Computed values

r²SCAN gives the (110) surface of Pt3Si (space group C2/m) an adsorption energy of whole H2O in r2SCAN of -0.47 eV.

r²SCAN gives the (110) surface of Cu12As4S13 (space group I-43m) an adsorption energy of whole H2O in r2SCAN of -0.53 eV.

r²SCAN predicts that the (210) surface of VNiSi (space group Pnma) has an adsorption energy of whole H2O in r2SCAN of -0.87 eV.

r²SCAN gives the (110) surface of Nb3Mo (space group Fm-3m) an adsorption energy of whole H2O in r2SCAN of -0.68 eV.